Computed values

Q: What does r2SCAN meta-GGA give for W2RhPt6 (C2/m, No. 12)?
A: The imaginary part of the dielectric constant due to interband transitions at 0.5 eV is 138, the imaginary part of the dielectric constant due to interband transitions at 0.75 eV is 86, the imaginary part of the dielectric constant due to interband transitions at 1 eV is 62, the imaginary part of the dielectric constant due to interband transitions at 1.25 eV is 49, the imaginary part of the dielectric constant due to interband transitions at 1.5 eV is 41 and the imaginary part of the dielectric constant due to interband transitions at 2 eV is 32.

Task: estimate the r2SCAN meta-GGA result for PdAl2 (I4/mmm).
Answer: imaginary part of the dielectric constant due to interband transitions at 3 eV 18 and imaginary part of the dielectric constant due to interband transitions at 5 eV 8.0